When C on O's site next to Si on Al's site in alpha-Al2O3 (R-3c) (in its lowest form at each charge) is calculated with DD-r2SCAN (remark: the supercell may bias an open shell's anisotropy; not checked against measurements), the formation energy shift per percent of tensile biaxial (001) strain, q = +1, at E<sub>F</sub> = E<sub>V</sub> is 38 meV/%, the strain sensitivity of the defect formation energy under [100] uniaxial tensile stress, signed minimum over orientations (q = +1, Fermi level at VBM) is -11 meV/% and the maximum strain derivative of the defect formation energy over orientations, uniaxial tension along [100], charge state +1, Fermi level at the VBM is 34 meV/%.